Simulation summary

* Pt₃P₂S₈ (P3̄m1): r2SCAN+rVV10 E(VB) − E(VB−1) 0.00 eV
* SrCdAsF (P4/nmm): DFT (r2SCAN) E(VB) − E(VB−1) 0.00 eV
* silver cobaltite (P6₃/mmc): r2SCAN+U E(VB) − E(VB−1) 0.00 eV
* KAgTiF₆ (P312): DFT (r2SCAN) E(VB) − E(VB−1) 0.00 eV
* InTiPSe₅ (C2/m): r2SCAN+rVV10 E(VB) − E(VB−1) 0.19 eV
* KHgIBr₂ (P2₁/m): r2SCAN+rVV10 E(VB) − E(VB−1) 0.00 eV
* Cu₂SiTe₃ (Fdd2): r2SCAN+rVV10 E(VB) − E(VB−1) 0.01 eV
* Zn₂(BO₃)Br (R3̄c): DFT (r2SCAN) E(VB) − E(VB−1) 0.00 eV